Simulation summary

Task: estimate the DFT-PBEsol result for the band of the Si-H stretch of SiH bonded to Ge and two Si (one mode per cell) at the reacting site after the step SiH2Cl* → SiH* + HCl(g) (at two bonded surface atoms (Ge-SiH2Cl and Ge-H)) on Si(110) surface with all other sites capped by H (cell covering 1.3 square nanometres) (remark: not checked against measurements; the product may have lower forms).
Answer: infrared intensity (per cell, field normal to the surface) 6.0 km/mol